Calculated properties

## cubic AgIrY2 (#225)
r2SCAN results
density: 9.23 g/cm³
energy above competing phases: 15 meV/atom
cohesive energy: 5.19 eV/atom
states at Fermi level: 0.56 per eV per atom

## r-BN (R3m)
r²SCAN+D4 results
density: 2.32 g/cm³
energy above competing phases: -1227 meV/atom
observed: density = 2.25 g/cm³ (rhombohedral)

## rhombohedral Fe2MnO24P6Sb2 (#148)
r²SCAN+U results
density: 3.69 g/cm³
energy above competing phases: -4 meV/atom

## monoclinic B4Gd2MgO10 (#14)
r2SCAN results
density: 5.72 g/cm³
energy above competing phases: 12 meV/atom
cohesive energy: 6.75 eV/atom

## Ir (Cm), no spin
r2SCAN results
density: 20.71 g/cm³
cohesive energy: 6.90 eV/atom
states at Fermi level: 0.911 per eV per atom
observed: Ir (Fm-3m): density = 22.4 g/cm³ (from specific gravity), cohesive energy = 665 kJ/mol (enthalpy of atomization)

## trigonal Eu2KLa3 (#164)
r²SCAN+rVV10 results
density: 5.01 g/cm³
energy above competing phases: 62 meV/atom
cohesive energy: 3.01 eV/atom
states at Fermi level: 1.03 per eV per atom

## tetragonal SnTaW4 (#139)
r2SCAN results
density: 16.13 g/cm³
cohesive energy: 7.16 eV/atom
states at Fermi level: 0.373 per eV per atom

## KCa6O6(O2) (P4/nmm)
r²SCAN+U results
density: 3.20 g/cm³
energy above competing phases: 60 meV/atom
states at Fermi level: 0.21 per eV per atom

## hexagonal HSeTb (#187)
r2SCAN results
density: 7.89 g/cm³
energy above competing phases: -105 meV/atom

## cubic N4W3 (#220)
HSE06 results
density: 15.63 g/cm³
energy above competing phases: 879 meV/atom

## rhombohedral Al3CrO6 (#146)
r²SCAN+U results
density: 4.31 g/cm³
energy above competing phases: 16 meV/atom

## cubic BeNiP (#216)
r2SCAN results
density: 4.87 g/cm³
energy above competing phases: 9 meV/atom
cohesive energy: 4.38 eV/atom
states at Fermi level: 0.32 per eV per atom